{"compound": "Sr2AlNbO6", "space_group": "Fm-3m, no. 225", "method": "evGW0@r2SCAN", "50th-percentile optical transition energy [eV]": 11.32}
{"compound": "KPS2", "space_group": "P-3m1, no. 164", "method": "HSE06+BSE", "50th-percentile optical transition energy [eV]": 3.150}
{"compound": "CaSn2S3", "space_group": "I4/mmm", "method": "HSE06 hybrid DFT", "50th-percentile optical transition energy [eV]": 2.730}
{"compound": "PbBiO2I", "space_group": "I4mm, no. 107", "method": "HSE06+BSE", "50th-percentile optical transition energy [eV]": 4.890}
{"compound": "LiCa2NS", "space_group": "P4/mmm, no. 123", "method": "HSE06+BSE", "50th-percentile optical transition energy [eV]": 5.068}
{"compound": "Sc3RbCu2O6", "space_group": "C2/m, no. 12", "method": "CAM-B3LYP", "50th-percentile optical transition energy [eV]": 12.28}
{"compound": "NaCuAl2O4", "space_group": "R-3m, no. 166", "system": "1 + 1 superlattice", "method": "HSE06 hybrid DFT", "50th-percentile optical transition energy [eV]": 13.48}
{"compound": "PbAg2Se2", "space_group": "I4/mmm, no. 139", "method": "MS0", "50th-percentile optical transition energy [eV]": 2.320}
{"compound": "TlSb2O4Br", "space_group": "P4/mmm, no. 123", "method": "r2SCAN+D4", "50th-percentile optical transition energy [eV]": 5.788}
{"compound": "alpha-NaAlO2", "space_group": "R-3m, no. 166", "method": "DFT (PBEsol)", "50th-percentile optical transition energy [eV]": 11.73}
{"compound": "Rb2NaAsCl6", "space_group": "Fm-3m, no. 225", "method": "DFT (PBEsol)", "50th-percentile optical transition energy [eV]": 7.200}
{"compound": "Mg5ZnO6", "space_group": "P-6m2, no. 187", "method": "DFT (PBEsol)", "50th-percentile optical transition energy [eV]": 9.535}